AgScAu₂Si₂ [Amm2]; HSE03; volume 17.6 Å^3/atom